At the revPBE+D3 level, kosmochlor (CrNaSi₂O₆) shows a formation energy of -2.4 eV per atom.